{"formula": "α-cristobalite SiO2(101) with 4.9 single silanols per nm²", "case": "N atom (in C6H16HfN2; bonded to 2 C and Hf; one of 2 alike) of the adsorbed product of the step O-H* + O-Hf(NEtMe)3* → (O)2Hf(NEtMe)2* + HNEtMe (earlier: Hf(NEtMe)4 binds at O-H and loses NEtMe as HNEtMe), coverage 0.61 per nm²", "xc": "r²SCAN on r²SCAN+rVV10 geometries", "remark": "the product may have lower forms", "ground-state QTAIM charge of N [e]": -1.33, "atoms-in-molecules (AIM) charge on N with the core vacancy present and its charge counted [e]": -1.20, "extra electrons in the adsorbate's Bader volumes with the core hole relative to the ground state (overestimate of charge transfer)": 0.16, "full span of initial-state N 1s XPS shifts within the set of like atoms (highest − lowest) [eV]": 0.19}
{"formula": "a-InGaZnO (In:Ga:Zn = 1:1:4)", "case": "O atom (bonded to 1 In, 1 Ga and 1 Zn; 3.25 Å from the defect) at interstitial H (charge -1; as a hydroxyl; nearest metals Zn at 2.4 Å, Zn at 2.4 Å, Ga at 3.1 Å, In at 3.4 Å and Ga at 3.4 Å)", "xc": "r²SCAN", "remark": "not checked against measurements; a learned potential made the glass; metals trap two of the electrons, and in HSE06 such forms are almost never as stable as charge +1; without the cell's charged background, about 0.2 eV higher per unit of positive charge; with the core hole its sign may differ", "O 1s binding energy shift in the initial-state approximation, relative to the O mean in the pristine film [eV]": -0.34, "initial-state ΔBE(O 1s) vs. the same atom without the defect [eV]": -0.18}
{"formula": "4H-SiC", "sg": "P63mc", "case": "Ni on Si's site, 4H polytype, charge -2, spin 1, on the hexagonal site of Si, about C3v symmetry", "xc": "r²SCAN on HSE06 geometries", "net unpaired spin on all carbon atoms combined [electrons]": 0.51, "net unpaired spin on all nickel atoms combined [electrons]": 1.37, "net unpaired spin on all silicon atoms combined [electrons]": 0.12}
{"formula": "undercoordinated C atom with three Si neighbours near the interface of 4H-SiC/SiO₂ on the polar faces of the 4H-SiC", "case": "0.8 Å into the 4H-SiC from interface 2, the C face, (000-1), of 4H-SiC against SiO2, total charge 0, reaction: C• + H2 → C-H + H", "xc": "LC-ωPBE", "remark": "one path at one site in one model; the H2 is bound to the site; the released atom ends up bonded, not free; the same calculation in HSE06 missed its lab check", "energy change from the isolated neutral dangling bond and gaseous H₂ to the initial state [eV]": 1.19, "final-state energy relative to the isolated neutral dangling bond and gas-phase H₂ [eV]": 0.07, "reaction energy from isolated reactants to isolated products [eV]": 0.09}
{"formula": "HfO₂ (polar orthorhombic, No. 29) doped with Ga and Nb on 12.5% and 12.5% of the cation sites respectively", "case": "fully relaxed (zero stress), one Hf₂₄Ga₄Nb₄O₆₄ SQS realization, single ferroelectric domain, Voigt axes 1 ∥ long lattice vector and 3 ∥ P counted from fluorite", "xc": "LDA", "remark": "not checked against measurements; uncertain, as one strain is very soft", "d31 [pm/V]": -6.5, "d32 [pm/V]": -2.1, "d15 [pm/V]": -5.5, "d24 [pm/V]": 11.5}
{"formula": "ordered Hf₀.₅Zr₀.₅O₂", "sg": "Cmmm", "case": "Ta_{Hf}", "xc": "G0W0@r²SCAN + r²SCAN relaxation energies", "remark": "spin-orbit coupling matters here, and is left out; less sure for a partly filled d or f shell; the host's gap may be too narrow; not converged with the cell's size; not checked against measurements", "(+/0) charge transition level above the VBM [eV]": 4.79}
{"formula": "WN", "sg": "Pm3̄m", "case": "Au_{W}, element-rich limits at μ_i = μ_i(pure element) or where a vacancy formation energy reaches zero, other compounds neglected", "xc": "PBEsol on r²SCAN geometries", "remark": "not checked against measurements", "E_sol(Au), W-rich, μ_Au = E_bulk(Au) [eV]": 5.13, "E_sol(Au), N-rich, μ_Au = E_bulk(Au) [eV]": 4.04}
{"formula": "TaP", "sg": "I41md", "case": "free-standing 0.57 nm thick (001) film, 4 atomic layers, unlike faces with the top one Ta-terminated", "xc": "r²SCAN", "remark": "magnetic here, unlike the bulk, perhaps spuriously; functionals differ widely on its moments", "density of states at the Fermi level [states/(eV atom)]": 0.438}
{"formula": "a-SiCN:H with 39 at.% H (modeled as Si₃₆N₂₂C₂₈H₅₄)", "case": "reaction Si-C + H2S → Si-SH + H-C of one molecule with one Si-C bond, attack on Si bonded to 1 N and 3 C, cleaving one typical 1.9 Å bond to C that carries 1 H and 3 Si, at 104°, 110° and 121° to that bond", "xc": "r²SCAN on r²SCAN+rVV10 geometries", "remark": "the same calculation in r2SCAN+rVV10 missed its lab check on reaction energies; the glass is a bond-switching model", "energy of the product minus that of the free molecule plus the empty glass [eV]": 2.39}
{"formula": "SiBrCl₃* → SiCl₃* + Br* on the Si-terminated Mo₃Si(110) surface", "xc": "harmonic transition-state theory on rev-vdW-DF2", "remark": "this method missed its lab check on barriers; an adsorbed state has a lower form, perhaps behind a barrier; DFT didn't follow the whole path", "base-10 logarithm of the forward reaction rate constant in s⁻¹ at 200 °C": 10.6, "base-10 logarithm of the forward reaction rate constant in s⁻¹ at 300 °C": 10.9, "base-10 logarithm of the forward reaction rate constant in s⁻¹ at 400 °C": 11.1}
{"formula": "loss of one H atom from adsorbed NH₂ to the Cu(111) surface, leaving NH* and H*", "xc": "rev-vdW-DF2", "remark": "this method missed its lab check", "activation barrier relative to the adsorbed reactant [eV]": 1.43}
{"formula": "gaseous InCl(OEt)", "case": "name: chloro(ethoxo)indium", "xc": "ωB97M-V//ωB97X-D3(BJ)", "change in anion energy upon geometry optimization from the neutral structure [eV]": -0.66}
{"formula": "ZrO₂ in the tetragonal P42/nmc phase with 6.25% titanium substitution on the cation sublattice", "case": "film constrained in plane to the (001) net of the polar phase, biaxially strained by -3%, own lowest-energy orientation, alloy modeled by one Zr₃₀Ti₂O₆₄ SQS", "xc": "r²SCAN+rVV10", "remark": "not checked against measurements", "mean optical dielectric constant": 5.14}
{"formula": "one Ga atom on free-standing monolayer 1H-MoSe2 with one Se vacancy in the upper face", "case": "where it lands from above", "xc": "r²SCAN+rVV10", "remark": "this method missed its lab check", "out-of-plane position relative to the sheet center plane [Å]": 1.95}
{"formula": "a-InGaZnO₄ (cooling rate 270 K/ps)", "case": "Zn atom (neighbours O at 1.91, 1.99 and 2.03 Å; H at 1.69 Å; nearest metal In at 3.05 Å; 1.69 Å from the defect) at an O vacancy holding two H (charge +2; as one H on metal and a hydroxyl; the missing O was bonded to 1 In, 1 Ga and 2 Zn; nearest metals Ga at 1.8 Å, Zn at 2.1 Å, In at 2.3 Å, Zn at 2.5 Å and Zn at 3.3 Å)", "xc": "HSE06 on r²SCAN geometries", "remark": "such values missed their lab check; a learned potential made the glass", "nuclear quadrupole coupling constant C_Q of ⁶⁷Zn [MHz]": -21.0, "electric field gradient asymmetry parameter": 0.59}
{"formula": "CH₃I on the Al/Sc-terminated (111) surface of Al₃Sc", "xc": "rev-vdW-DF2", "remark": "this method missed its lab check", "adsorption energy E_ads (negative = bound) [eV]": -0.78, "E_form (ref. CH₄(g), HI(g), H₂(g)) [eV]": -0.12}